We ran HSE06 on Rb<sub>2</sub>Ba<sub>2</sub>SeS<sub>2</sub> (R-3m) and found that its calculated VBM–CBM gap is 3.3 eV.